DFT results

r2SCAN+rVV10 run on clean Ru(0001), surface Ru atom (bonded to 9 Ru, and to N of the adsorbate; 0.1 Å above the adsorbate-free surface's top heavy atom; one of 3 alike) beside intact adsorbed NH, coverage 0.99 × 10¹⁴ cm⁻² finished: shortest Ru–Ru bond = 2.59 Å, length of the longest ruthenium–ruthenium bond = 2.87 Å, distance from surface Ru to the bonded N atom of the adsorbate = 2.00 Å